Calculated properties

At the G0W0@ωB97X-D3(BJ)//ωB97X-D3(BJ) level, gaseous O3 (name: ozone) (remark: not checked against measurements; spin-contaminated) shows an EB of occupied level 6 (numbered from the HOMO, degenerate levels grouped) of 25.4 eV and an EB of occupied level 7 (numbered from the HOMO, degenerate levels grouped) of 33.2 eV.

According to G0W0@ωB97X-D3(BJ)//ωB97X-D3(BJ), gaseous BH3(OH2) (name: aquatrihydridoboron) (remark: not checked against measurements) has an EB of occupied level 6 (numbered from the HOMO, degenerate levels grouped) of 21.2 eV and an EB of occupied level 7 (numbered from the HOMO, degenerate levels grouped) of 34.9 eV.